| Compound | Space group | System | Theory | Remark | Result | measured |
|---|---|---|---|---|---|---|
| NaScNb2O6 | P4/mmm | - | AM05 | - | theoretical band gap 0.0 eV | - |
| SnCu3O4 | P2/m | at 1.5 GPa | HSE | - | theoretical band gap 2.0 eV | - |
| ordered Sn₀.₅Ge₀.₅S | Pmn2₁, #31 | - | LDA (VWN) | - | CBM effective mass 0.35 m₀ | - |
| wurtzite AlN | P63mc | - | HSE06@PBE | - | theoretical band gap 5.7 eV | band gap 6.02 eV (298 K, direct) |
| Ta2CP | P63/mmc | - | GGA-PBEsol | - | volume 13 Å^3/atom | - |
| ordered AlP₀.₂₅As₀.₂₅Sb₀.₅ | Cm, #8 | +1% biaxial strain in the (100) plane | GGA-PBEsol | - | orientationally averaged effective hole mass (harmonic average) 0.204 m₀; energy difference ΔE with respect to the unstrained lattice 2.018 meV atom⁻¹; half-trace of the in-plane stress tensor (compression negative) 1.293 GPa | - |
| ZrVN2 | P4/mmm | - | GGA-PBEsol | - | density of states N(E) averaged over approximately E_F ± 0.2 eV 0.744 states/eV per atom; ⟨v_F⟩ 4.223 10⁵ m/s | - |
| Hf₂MoNb₂N₅ | I4mm, #107 | - | r²SCAN | - | density of states N(E) averaged over approximately E_F ± 0.2 eV 0.380 states/eV per atom | - |
| Co₃Ru₂PtSi₃ | Amm2, #38 | on the lattice of Pd3Ru2PtSi3 | GGA-PBEsol | - | average nearest-neighbour interatomic distance 2.394 Å; average distance from the Co site to its first coordination shell 2.670 Å | - |
| MgB₂ZrO₆ | R3̄, #148 | - | MACE-MPA-0 (machine-learned potential) | - | lowest optical-branch frequency at the BZ center (negative for an imaginary mode) 150.8 1/cm | - |
| Sr₂HfSnO₆ | P4/m, #83 | - | GGA-PBE | - | theoretical minimum direct band gap 3.781 eV | - |
| ordered NaTa₀.₅Nb₀.₅O₃ | R3, #146 | -0.75% biaxial strain in the (0001) plane | GGA-PBE | without LO-TO splitting | top zone-centre optical mode 773 1/cm | - |
| Li₃Ni₄ZnO₈ | R3̄m, #166 | - | r²SCAN | - | largest local magnetic moment (spin contribution) 1.300 Bohr magnetons | - |
| Sr₃LaSi₈ | R32, #155 | - | GGA-PBEsol | - | theoretical band gap 0.0 eV | - |
| RhIrO₄ | Cmmm, #65 | +0.8% uniaxial strain along [001] | GGA-PBEsol | - | volume 10 Å^3/atom | - |
| AuCu3-type LaPb₃ | - | - | GGA-PBE | - | compression modulus 47 GPa | - |
| ThPt | Cmcm, #63 | - | GGA-PBEsol | - | speed of sound (shear waves, polycrystal) 1.388 km s⁻¹; Debye temperature from elastic constants 162.4 K | - |
| Co4GeSi3 | Pm | - | GGA-PBE | - | mean bond length between the Co site and its 10 nearest neighbours 2.529 Å | - |
| Mo₂As₂O | R3̄m, #166 | -1.5% uniaxial strain along [0001] | GGA-PBEsol | - | theoretical band gap 0.0 eV | - |
| VMnNiSi | F4̄3m, #216 | at 16 GPa | GGA-PBE | - | ρ 7.343 g cm⁻³; average nearest-neighbour interatomic distance 2.419 Å; mean bond length between the Mn site and its 10 nearest neighbours 2.493 Å | - |
| ScIn₂GaO₆ | R3, #146 | -0.75% biaxial strain in the (0001) plane | GGA-PBEsol | - | energy difference ΔE with respect to the unstrained lattice 1.562 meV atom⁻¹; half-trace of the in-plane stress tensor (compression negative) -2.641 GPa | - |
| Ba₂ScGaO₄F₂ | I4/mmm, #139 | -1% biaxial strain in the (110) plane | LDA | - | energy difference ΔE with respect to the unstrained lattice 2.313 meV atom⁻¹; half-trace of the in-plane stress tensor (compression negative) -2.643 GPa | - |
| ordered Sc₀.₇₅Al₀.₂₅N | P4/mmm, #123 | - | SevenNet-0 (machine-learned potential) | - | elastic stiffness c44 124.6 GPa; Poisson's ratio ν_H in the Hill approximation 0.261; longitudinal sound speed in the polycrystalline material 9.555 km s⁻¹; speed of sound (shear waves, polycrystal) 5.431 km s⁻¹; Debye temperature from elastic constants 813.0 K | - |
| Sr2RuNbO6 | P4/mmm | +2% uniaxial strain along [110] | PW91 | - | magnetic moment per atom 0.1 μB per atom | - |